r2SCAN run on YSnRuO6 (Pna2_1) finished: calculated band-gap energy = 1.1 eV
HSE06+D3 run on Cu2BeGeTe4 (I-4) finished: calculated band-gap energy = 0.9 eV
HSE06 run on magnesium metasilicate (MgSiO3) (Pbcn) finished: calculated band-gap energy = 6.6 eV; vs experiment: MgSiO3 (enstatite, Pbca): band gap = 8.8 eV (300 K, normal-incidence specular reflectance)
PBEsol run on ScNb4C4N (I4/mmm) finished: calculated band-gap energy = 0.0 eV